| Compound | Space group | Case | Method | Calculated min. direct gap [eV] |
|---|---|---|---|---|
| CdZnTe$_2$ | I$\bar{4}$2d | - | r2SCAN | 1.452 |
| Pb3SnTi2O9 | P4/mmm | - | PBE0 | 3.698 |
| Zn$_2$GaAl$_3$O$_8$ | R$\bar{3}$m | lattice fixed to that of Zn$_2$InAl$_3$O$_8$ | mBJ | 5.002 |
| HfSiO$_4$ | Imm2 | lattice fixed to that of GeSiO$_4$ | TPSS | 4.894 |